First-principles data

We ran r2SCAN on substitutional bismuth on an zirconium site in a-Ru₅₀Zr₅₀ (averaged over the different sites) (remark: not checked against measurements; a learned potential made the glass; only 1 site gave a value; sites were chosen for an easy hop of the host's atom) and found that its binding energy to a neighbouring Zr vacancy (positive if they attract) is 0.35 eV and its barrier to hop into a neighbouring Zr vacancy is 0.24 eV.
We ran PBEsol on r2SCAN geometries on V-for-Zr substitution in amorphous Zr₄₁Si₁₁N₄₈ (averaged over the different sites) (remark: not checked against measurements; a learned potential made the glass; sites were chosen for an easy hop of the host's atom) and found that its binding energy to a neighbouring Zr vacancy (positive if they attract) is 0.02 eV, its barrier to hop into a neighbouring Zr vacancy is 1.69 eV and its activation energy of the vacancy hop relative to Zr's own (barrier difference less binding) is -0.37 eV.